Simulation summary

When As3 Be2 Mg2 (R$\bar{3}$m) is calculated with r²SCAN, the theoretical density is 4.01 g/cc, the energy above the lowest-energy combination of other phases is 75 meV/atom, the atomization energy per atom is 3.24 eV per atom and the D(E$_F$) is 0.22 per eV per atom. When Bi4 Mg1 Nb2 O12 (I4/mmm) is calculated with r²SCAN, the theoretical density is 8.34 g/cc and the atomization energy per atom is 5.03 eV per atom. When MgZnSi2O6 (R-3) is calculated with r2SCAN+rVV10, the theoretical density is 2.81 g/cc, the energy above the lowest-energy combination of other phases is 86 meV/atom and the atomization energy per atom is 5.75 eV per atom. When RbAuSe (Cmcm) is calculated with r2SCAN+rVV10, the theoretical density is 6.40 g/cc and the atomization energy per atom is 3.26 eV per atom.